We ran ωB97M-V//ωB97X-D3(BJ) on the gas-phase ion-pair formation e⁻ + Ti(NH2)(NMe2) → Ti(NMe2)⁺ + NH2⁻ + e⁻ (remark: not checked against measurements; a structure keeps a stray imaginary mode) and found that its thermochemical reaction threshold ΔE(0 K) is 9.19 eV.
When a two-atom system of uncharged Ar and Y in free space (lowest electronic state found, head-on collision, by centre-of-mass energy) is calculated with scalar-relativistic r2SCAN (remark: not checked against measurements), the r_min at 1 eV is 2.373 Å, the r_min at 3 eV is 2.063 Å, the r_min at 10 eV is 1.728 Å, the r_min at 30 eV is 1.416 Å, the r_min at 100 eV is 1.081 Å and the r_min at 300 eV is 0.809 Å.